First-principles data

Calculations on the reaction O-[C3H9Si]* + WCl5 → O-WCl4* + [C3H9Si]Cl at a full inhibitor layer of (dimethylamino)trimethylsilane (bound by SiMe3(NMe2) + H* → SiC3H9* + C2H7N; 2.8 per nm²), less one molecule per cell, on amorphous SiO2 surface bearing 4.1 OH groups per nm² (1.45 nm² cell) with HSE06-D3(BJ)//r2SCAN+rVV10 (remark: not checked against measurements; an unconfirmed saddle; one patch of a glass that a learned potential made; the slab has a lower form) yield a ΔE‡ relative to the separated reactants of 0.82 eV and a transition-state energy relative to the adsorbed state of 1.81 eV.